First-principles data

crystal, symmetry, functional, theoretical bandgap energy [eV]
NaPbCoH6, F-43m, SCAN, 1.9
Sn2Sb3O10, C2/m, r²SCAN, 0.0